Calculated properties

[r2SCAN+rVV10] hexagonal NbMoSe2Te2 in P-6m2, neutral Nb monovacancy (VNb), 24-atom simulation cell: electronic DOS in a window of about ±0.4 eV centered on the Fermi energy = 0.495 states/eV per atom
[DFT-HSE06] rhombohedral BiRu2AlO6 in R3, neutral Ru monovacancy (VRu) (site 2 of 2), 40-atom simulation cell: electronic DOS in a window of about ±0.4 eV centered on the Fermi energy = 0.080 states/eV per atom, spin polarization ratio near the Fermi energy = -98.24 %, net magnetic moment of the simulation cell (spin only) = 10 μB, largest on-site spin moment = 1.046 μB
[DFT-PBEsol] rhombohedral Ti8SiC3 in R-3m, Ta at the Ti position (TaTi) (3-fold site), 1 in every 16 substituted: electronic DOS in a window of about ±0.4 eV centered on the Fermi energy = 0.707 states/eV per atom
[WC] tetragonal V8W in I4/mmm: electronic DOS in a window of about ±0.4 eV centered on the Fermi energy = 1.467 states/eV per atom
[DFT-HSE06] Ag2ZnAsS4 in I-4 (remark: doubtful: the cell's symmetry or starting geometry may have kept it from a lower structure): electronic DOS in a window of about ±0.4 eV centered on the Fermi energy = 0.288 states/eV per atom
[DFT-HSE06] trigonal CoCuAl4 in P3m1: electronic DOS in a window of about ±0.4 eV centered on the Fermi energy = 0.328 states/eV per atom, spin polarization ratio near the Fermi energy = -13.36 %, largest on-site spin moment = 1.831 μB
[DFT-PBEsol] β-Ti3Au in Pm-3n, Co at the Ti position (CoTi), 1 in every 24 substituted: electronic DOS in a window of about ±0.4 eV centered on the Fermi energy = 1.017 states/eV per atom
[WC] tetragonal NbWMo2Si8 in I4/mmm, neutral Si monovacancy (VSi) (next to 4 Mo, 1 Nb and 5 Si), 24-atom simulation cell: electronic DOS in a window of about ±0.4 eV centered on the Fermi energy = 0.382 states/eV per atom